DFT results

compound  space group  method  mean distance from the S site to its 4 nearest neighbours [Å]
ruarsite (RuAsS)  P21/c  r2SCAN meta-GGA  2.340